Compound  Case  Method  Remark  Result
phosphosilicate glass with one P to eight Si (modelled as Si32P4O74)  reaction Si-O + HF → Si-F + H-O of one molecule with one Si-O bond, at one 1.62 Å bond picked for a low transition state, with the attacked Si bonded to 4 O, and the leaving O to 2 Si at an angle of 132° to the bond  PBE0-D3(BJ) on r2SCAN+rVV10 geometries  the same calculation in r2SCAN+rVV10 missed its lab check on reaction energies; the glass is a bond-switching model  reaction energy relative to the gas-phase molecule and the pristine glass (negative = exothermic) -0.45 eV
dissociation of adsorbed C2H5 into adsorbed C2H4 and H on the Co/Si-terminated CoSi2(110) surface  -  rev-vdW-DF2  not checked against measurements  energy of reaction with all species adsorbed separately -0.11 eV